Fe2ScY4Mg (R-3m) (lattice fixed to that of MgY4ScOs2) was studied in DFT (PBE), where its magnetic moment equals 0.23 μ_B/atom.

Within r2SCAN meta-GGA, Sn2FeNaO6 (C2/c) (ferromagnetic order) is found to have a magnetic moment of 0.50 μ_B/atom.

Fe5Pt3Ni2 (P4/mmm) (-4.5% biaxial strain in the (100) plane) was studied in DFT (PBEsol), where its magnetic moment equals 1.57 μ_B/atom.

Ni5Co4Fe2Mn (Pmmm) (under an applied pressure of 12 GPa) was studied in DFT (PBEsol), where its magnetic moment equals 1.23 μ_B/atom.